Calculations on F on the O site neighboring Nb on the Zr site in monoclinic ZrO$_2$ (charge +1, spin 1/2, on the O site with 3 Zr at a mean 2.09 Å, about C1 symmetry, nucleus: Zr with 7 O at 2.05 to 2.31 Å, 3.5 Å from the atom with the most spin) with DD-PBE0 on HSE06 geometries (remark: hardly checked against measurements for such a metal; the isotropic part is numerically unsure by about 3 MHz; the isotropic part lacks core polarization) yield an a$_{iso}$(⁹¹Zr) of -5.04 MHz.
Calculations on N on the O site neighboring N on the O site in zircon (ZrSiO$_4$) (charge -1, spin 1/2, about C1 symmetry, nucleus: Zr with 2 N at 2.04 to 2.26 Å and 6 O at 2.17 to 2.38 Å, 2.26 Å from the atom with the most spin) with PBEsol on HSE06 geometries (remark: this charge is never the stable one; the isotropic part is numerically unsure by about 3 MHz; the isotropic part lacks core polarization) yield an a$_{iso}$(⁹¹Zr) of 8.05 MHz.
Calculations on Sc on the Hf site neighboring the O vacancy in HfZrO$_4$ [Pc] (polar orthorhombic phase, Hf and Zr in alternate (001) planes, charge 0, spin 1/2, on the O site with 2 Hf and 1 Zr at a mean 2.11 Å, about C1 symmetry, nucleus: Zr with 6 O at 2.02 to 2.22 Å, with the most spin) with HSE (remark: the isotropic part is numerically unsure by about 3 MHz; the isotropic part lacks core polarization) yield an a$_{iso}$(⁹¹Zr) of -72.1 MHz.
Calculations on Zr on the Al site neighboring the N vacancy in wurtzite AlN (charge 0, spin 1, about Cs symmetry, nucleus: Zr with 4 N at 2.10 to 2.86 Å, part of the defect and with the most spin) with HSE (remark: hardly checked against measurements for such a metal; much of the isotropic part may be the PAW potential's error; the isotropic part is numerically unsure by about 3 MHz; the orbital term is left out, and may be large; the isotropic part lacks core polarization) yield an a$_{iso}$(⁹¹Zr) of 7.32 MHz.
Calculations on Al on Hf's site next to Zr on Hf's site in monoclinic HfO2 [P21/c] (charge 0, spin 1/2, about C1 symmetry, nucleus: Zr with 7 O at 2.05 to 2.42 Å, part of the defect, 4.75 Å from the atom with the most spin) with HSE (remark: a lower, rearranged state exists; the isotropic part is numerically unsure by about 3 MHz; the isotropic part lacks core polarization) yield an a$_{iso}$(⁹¹Zr) of 0.05 MHz.
Calculations on Zr on the La site neighboring an O self-interstitial in A-type La$_2$O$_3$ (charge +2, spin 1/2, about C1 symmetry, nucleus: Zr with 6 O at 2.05 to 2.33 Å, part of the defect, 2.33 Å from the atom with the most spin) with PBEsol on HSE06 geometries (remark: the isotropic part is numerically unsure by about 3 MHz; the isotropic part lacks core polarization) yield an a$_{iso}$(⁹¹Zr) of 7.61 MHz.
With HSE, we obtain for Zr on the Mg site in rock-salt MgO (charge +1, spin 1/2, about D4h symmetry, nucleus: Zr with 6 O at 2.10 to 2.18 Å, part of the defect and with the most spin) (remark: hardly checked against measurements for such a metal; much of the isotropic part may be the PAW potential's error; the isotropic part is numerically unsure by about 3 MHz; the orbital term is left out, and may be large; the isotropic part lacks core polarization) an a$_{iso}$(⁹¹Zr) of 133 MHz.